Simulation summary

When an Al atom occupying a Ge lattice site (AlGe) (site 1 of 3) in La₂Ni₃MnGe₄ [P4̄m2, no. 115] (1/16 substitution) is calculated with GGA-PBEsol, the substitution energy is 0.16 eV.